## Mo₃Ta₂W₄ (110) surface in P4/nmm, tetragonal
learned potential, on a structure that it relaxed and DFT didn't results
O adsorption energy from a machine-learned potential (geometry optimized with that potential, not DFT): -1.99 eV

## Pt2FeAl in P4/mmm, (102) surface, slab: large
learned potential, on a structure that it relaxed and DFT didn't results
O adsorption energy from a machine-learned potential (geometry optimized with that potential, not DFT): -0.58 eV

## FeB in I41/amd, (112) surface, slab: large
learned potential, on a structure that it relaxed and DFT didn't results
O adsorption energy from a machine-learned potential (geometry optimized with that potential, not DFT): -0.51 eV

## Bi₂La₃Ni₂O₄ (102) surface in I4/mmm, tetragonal
learned potential, on a structure that it relaxed and DFT didn't results
O adsorption energy from a machine-learned potential (geometry optimized with that potential, not DFT): 0.43 eV
CO adsorption energy from a machine learning potential (structure relaxed with that potential, not DFT): -1.14 eV
E_ads(O) − E_ads(CO) (ML potential energies and geometry, not DFT-relaxed): 1.57 eV

## GaMnPdRh (001) surface in P2₁/m, monoclinic, slab: large
learned potential, on a structure that it relaxed and DFT didn't results
O adsorption energy from a machine-learned potential (geometry optimized with that potential, not DFT): 0.41 eV
CO adsorption energy from a machine learning potential (structure relaxed with that potential, not DFT): -0.88 eV
E_ads(O) − E_ads(CO) (ML potential energies and geometry, not DFT-relaxed): 1.30 eV

## GeIn₂N₄Zn (110) surface in Pmn2₁, orthorhombic
learned potential, on a structure that it relaxed and DFT didn't results
O adsorption energy from a machine-learned potential (geometry optimized with that potential, not DFT): 2.15 eV
S adsorption energy from a machine-learned potential (geometry optimized with that potential, not DFT): -0.79 eV
MLIP-predicted adsorption energy difference (O minus S) at the MLIP-optimized geometry without DFT reoptimization: 2.94 eV

## Sc2PN in P63/mmc, (10-10) surface, slab: large
learned potential, on a structure that it relaxed and DFT didn't results
O adsorption energy from a machine-learned potential (geometry optimized with that potential, not DFT): -1.35 eV

## Pb₂Pt₆Si (101̄0) surface in P6̄2m, hexagonal, slab: large
learned potential, on a structure that it relaxed and DFT didn't results
O adsorption energy from a machine-learned potential (geometry optimized with that potential, not DFT): 1.62 eV
OH adsorption energy from a machine learning potential (structure relaxed with that potential, not DFT): 0.43 eV
E_ads(O) − E_ads(OH) (ML potential energies and geometry, not DFT-relaxed): 1.18 eV

## L12 Ag₃Au (111) surface, slab: large
learned potential, on a structure that it relaxed and DFT didn't results
O adsorption energy from a machine-learned potential (geometry optimized with that potential, not DFT): 2.44 eV
OH adsorption energy from a machine learning potential (structure relaxed with that potential, not DFT): 0.58 eV
E_ads(O) − E_ads(OH) (ML potential energies and geometry, not DFT-relaxed): 1.86 eV

## Pb₂Pd₃Pt₃Si (101̄0) surface in P6̄2m, hexagonal, slab: large
learned potential, on a structure that it relaxed and DFT didn't results
O adsorption energy from a machine-learned potential (geometry optimized with that potential, not DFT): 1.82 eV
OH adsorption energy from a machine learning potential (structure relaxed with that potential, not DFT): 0.46 eV
E_ads(O) − E_ads(OH) (ML potential energies and geometry, not DFT-relaxed): 1.36 eV

## Y2Ge5 in Pmmn, (013) surface, slab: large
learned potential, on a structure that it relaxed and DFT didn't results
O adsorption energy from a machine-learned potential (geometry optimized with that potential, not DFT): -1.31 eV

## Ge₃Y (021) surface in Cmcm, orthorhombic, slab: large
learned potential, on a structure that it relaxed and DFT didn't results
O adsorption energy from a machine-learned potential (geometry optimized with that potential, not DFT): -1.24 eV

## AlGe₆Pt₈Sn (011) surface in Pm, monoclinic, slab: large
learned potential, on a structure that it relaxed and DFT didn't results
O adsorption energy from a machine-learned potential (geometry optimized with that potential, not DFT): 0.48 eV

## GePt₃ (010) surface in Cmcm, orthorhombic, slab: large
learned potential, on a structure that it relaxed and DFT didn't results
O adsorption energy from a machine-learned potential (geometry optimized with that potential, not DFT): 1.79 eV
OH adsorption energy from a machine learning potential (structure relaxed with that potential, not DFT): -0.32 eV
E_ads(O) − E_ads(OH) (ML potential energies and geometry, not DFT-relaxed): 2.11 eV

## Ca₄FeMo₂NiO₁₂ (011) surface in P1̄, triclinic
learned potential, on a structure that it relaxed and DFT didn't results
O adsorption energy from a machine-learned potential (geometry optimized with that potential, not DFT): 0.91 eV
CO adsorption energy from a machine learning potential (structure relaxed with that potential, not DFT): -1.42 eV
E_ads(O) − E_ads(CO) (ML potential energies and geometry, not DFT-relaxed): 2.33 eV

## L11 PtAg in R-3m, (0001) surface
learned potential, on a structure that it relaxed and DFT didn't results
O adsorption energy from a machine-learned potential (geometry optimized with that potential, not DFT): 1.49 eV
OH adsorption energy from a machine learning potential (structure relaxed with that potential, not DFT): 0.77 eV
E_ads(O) − E_ads(OH) (ML potential energies and geometry, not DFT-relaxed): 0.73 eV

## CsMoN₁₆Si₈Ta₃ (010) surface in Pmm2, orthorhombic
learned potential, on a structure that it relaxed and DFT didn't results
O adsorption energy from a machine-learned potential (geometry optimized with that potential, not DFT): 3.40 eV

## NiPt2AgAu in Cmmm, (010) surface, slab: large
learned potential, on a structure that it relaxed and DFT didn't results
O adsorption energy from a machine-learned potential (geometry optimized with that potential, not DFT): 2.71 eV
OOH adsorption energy from a machine learning potential (structure relaxed with that potential, not DFT): 4.44 eV
E_ads(O) − E_ads(OOH) (ML potential energies and geometry, not DFT-relaxed): -1.73 eV

## NiPt (0001) surface in R3̄m, rhombohedral, slab: large
learned potential, on a structure that it relaxed and DFT didn't results
O adsorption energy from a machine-learned potential (geometry optimized with that potential, not DFT): -0.30 eV

## GaHgPt₂ (001) surface in P4/mmm, tetragonal
learned potential, on a structure that it relaxed and DFT didn't results
O adsorption energy from a machine-learned potential (geometry optimized with that potential, not DFT): 2.69 eV
OH adsorption energy from a machine learning potential (structure relaxed with that potential, not DFT): 0.74 eV
E_ads(O) − E_ads(OH) (ML potential energies and geometry, not DFT-relaxed): 1.95 eV